DFT results

crystal; space group; theory; H₂O adsorption energy with the functional used in this calculation [eV]
orthorhombic yttrium telluride Y₂Te₃; Fddd, No. 70; r2SCAN; -0.96
monoclinic copper zirconium telluride Cu₂ZrTe₃(201̄) slab; C2/m, No. 12; r2SCAN+rVV10; -0.88